In segregant at the Ti-terminated Ir(111)/TiN(111) coincidence interface, energetically preferred site, 1.02 nm² of interface per solute atom, 16:13 surface cells matched at 13.9°, mismatch strain of 0.8% and 0.8% taken up by TiN | r2SCAN (remark: an idealized interface, with no sites tried inside the TiN) | shortest In-Ir distance from the solute: 2.75 Å | q_Bader of the In solute: 0.98 e | Hirshfeld magnetic moment on the In solute atom: 0.00 Bohr magnetons | Voronoi atomic volume of segregated In: 15.6 Å³